Simulation summary

According to WC, monoclinic ordered Ta1.5Nb0.5C (space group #6) (remark: doubtful: it includes the strain energy of another functional's geometry) has a configurational energy (P2/m ordering taken as zero) of -0.748 meV atom⁻¹.